Computed values

r²SCAN with HSE06 band edges predicts that the Pd2Si/GaSb (110) interface (remark: this method failed a lab check: a barrier's change between two contacts on one III–V crystal; this method failed a lab check: a barrier's change between two nitrides or other such compounds on Si or Ge) has an electron barrier of 0.347 eV and a hole barrier of 0.190 eV. r²SCAN+rVV10 gives tetragonal TiAl (101) on an orthorhombic RuGa2 (010) substrate (remark: this method failed a lab check: work of separation) a work of separation of 3.50 J/m².